Formula  Theory  Remark  Log10 of an upper bound on the rate constant in s⁻¹ (300 °C, in 100 Pa of N2)
gas-phase reaction CH3CH2NCH2 → C2H5 + CH2N  a collision-limit estimate on ωB97M(2)//PBE0-D3(BJ) with Lindemann falloff  not checked against measurements  -9.2
gas-phase reaction WH2Cp2 → WH2Cp + Cp  a collision-limit estimate on PBE0-D3(BJ) with Lindemann falloff  not checked against measurements; a ground state's spin is unsure; the products need a change of spin  -24.3